Calculated properties

Formula	Symmetry	Functional	L*	CIELAB a* (+ red, − green)	CIELAB b*	CIELAB chroma
PaTc2Ga	P4/mmm, tetragonal	DFT-r2SCAN	78	-2	0.00	2
Sr2Pd2Sn	Fdd2, orthorhombic	DFT-r2SCAN	78	3	7	8
Sc4HfCo5	P4/mmm, tetragonal	DFT-r2SCAN	73	-2	-5	5
Nb2WRh	P4/mmm, tetragonal	DFT-r2SCAN	85	1	4	4
B2 LiTl	-	DFT-r2SCAN	97	0.00	1	1
Rh4AuAl5	P4/mmm, tetragonal	DFT-r2SCAN	77	3	9	10
La2Pd3AuSn2	P3m1	DFT-r2SCAN	68	-2	1	2
YCoSi3	I4mm, tetragonal	DFT-r2SCAN	80	0.00	1	1
VMnAl	P4/nmm, tetragonal	DFT-r2SCAN	78	1	-2	2
ErNiAl	P-62m, hexagonal	DFT-r2SCAN	79	-4	0.00	4
NbNiAu	C2/m, monoclinic	DFT-r2SCAN	79	0.00	0.00	0.00
PtAuSe4	C2/m	r2SCAN+rVV10	85	-1	4	4
ScPd5Au2	Pbam, orthorhombic	DFT-r2SCAN	80	3	2	3
ZrBi3	Cmcm, orthorhombic	r2SCAN+rVV10	82	0.00	1	1
Hf3ZrPt12	P4/mmm, tetragonal	DFT-r2SCAN	79	6	-3	7
LaMgSi	Pnma	DFT-r2SCAN	75	3	-2	4
Cu3Au2	Immm, orthorhombic	DFT-r2SCAN	84	1	6	7
Ca2ScPt4Ge3	P-4m2, tetragonal	DFT-r2SCAN	72	-6	3	6
Ta14WIr	Cmmm, orthorhombic	DFT-r2SCAN	78	1	1	2
TaNbNiPt	P4mm, tetragonal	DFT-r2SCAN	80	-2	0.00	2
BaAg2BiP	P4/nmm	r2SCAN+rVV10	67	-2	-9	9
Ag2RhIn	P4/mmm, tetragonal	DFT-r2SCAN	75	1	0.00	1
Ca2Ag2Ge	C2/m	DFT-r2SCAN	76	-1	0.00	1
Ca2Pd	P-62m, hexagonal	DFT-r2SCAN	82	0.00	13	13